DFT results

With CHGNet 0.3.0 (machine-learned potential), we obtain for InY2Zn (Fm-3m) (under biaxial strain of +1% in the (110) plane) a volume per atom of 25.3 Å^3/atom.
With WC, we obtain for AlGaIn2S4 (P1) (remark: doubtful: it includes the strain energy of another functional's geometry) a formation energy from the elements of -0.66 eV atom⁻¹.
Calculations on AsLi2Se4Tl (I-42m) with HSE06 yield an electron effective mass m* of 0.88 m₀.
With r²SCAN, we obtain for AuIrSe2 (R-3m) a volume per atom of 22.3 Å^3/atom.